Calculations on the Cu₂ZnGeSe₄(001) (I4̄2m)/LaSF(001) (P4/nmm) heterointerface with r²SCAN+rVV10 with HSE06 band edges yield a valence band offset of the film with respect to the substrate of 1.80 eV and a conduction band offset of the film with respect to the substrate of 0.244 eV.